Simulation summary

formula; space group; case; theory; result; measured
hexagonal silver copper aluminum oxide (AgCuAl₂O₄); No. 187; -0.5% equibiaxial strain in (0001); PET-OMAD-S (machine-learned potential); "mean lattice thermal conductivity at 300 K 34.95 W/(m K); lattice thermal conductivity across the c axis at 300 K 41.09 W/(m K); lattice thermal conductivity along the c axis at 300 K 22.68 W/(m K); mean lattice thermal conductivity at 300 K with a single isotope of each element 35.36 W/(m K)"; -
AlGaSb2; P-4m2; -; r2SCAN; "mean lattice thermal conductivity at 300 K 47.46 W/(m K); lattice thermal conductivity across the c axis at 300 K 48.50 W/(m K); lattice thermal conductivity along the c axis at 300 K 45.38 W/(m K); mean lattice thermal conductivity at 300 K with a single isotope of each element 48.54 W/(m K)"; -
tetragonal ordered Na₂Se₀.₅S₀.₅; No. 123; -; r2SCAN; "mean lattice thermal conductivity at 300 K 4.144 W/(m K); lattice thermal conductivity across the c axis at 300 K 4.163 W/(m K); lattice thermal conductivity along the c axis at 300 K 4.105 W/(m K); mean lattice thermal conductivity at 300 K with a single isotope of each element 4.182 W/(m K)"; -
ZnTe; F-43m; -; PBEsol; "mean lattice thermal conductivity at 300 K 22.79 W/(m K); mean lattice thermal conductivity at 300 K with a single isotope of each element 24.13 W/(m K)"; thermal conductivity = 0.18 W/(cm K) (300 K, lattice part)
LaSeF; P63/mmc; -; PET-MAD-S 1.6 (machine-learned potential); "mean lattice thermal conductivity at 300 K 4.403 W/(m K); lattice thermal conductivity across the c axis at 300 K 4.637 W/(m K); lattice thermal conductivity along the c axis at 300 K 3.936 W/(m K); mean lattice thermal conductivity at 300 K with a single isotope of each element 4.495 W/(m K)"; -
tetragonal ordered Ga₀.₄Al₀.₆N; No. 139; at 4 GPa; r2SCAN; "mean lattice thermal conductivity at 300 K 29.37 W/(m K); lattice thermal conductivity across the c axis at 300 K 31.91 W/(m K); mean lattice thermal conductivity at 300 K with a single isotope of each element 29.60 W/(m K)"; -
orthorhombic hafnium tin oxide (HfSn₃O₈); No. 47; -; PET-OMat-S (machine-learned potential); "mean lattice thermal conductivity at 300 K 23.76 W/(m K); mean lattice thermal conductivity at 300 K with a single isotope of each element 24.47 W/(m K)"; -
wolframite indium tantalate; -; -; PET-MAD-S 1.6 (machine-learned potential); "mean lattice thermal conductivity at 300 K 12.06 W/(m K); mean lattice thermal conductivity at 300 K with a single isotope of each element 12.07 W/(m K)"; -